DFT results

| Compound | System | Method | Remark | Surface-normal component of the infrared intensity per cell [km/mol] |
|---|---|---|---|---|
| H-covered Ge(001)-2×1 | band of the scissor of GeH2 bonded to two Ge (2 modes per cell) at the reacting site before the step H* + H* → H2(g) (with both atoms from the first of two neighbouring top atoms that aren't dimerised (GeH-H and GeH-H); each site atom also has an outer H), 2.6 nm² cell | r2SCAN+rVV10 | not checked against measurements; this method's intensities are noisy on Si and Ge, and weak ones by twofold or more | 23 |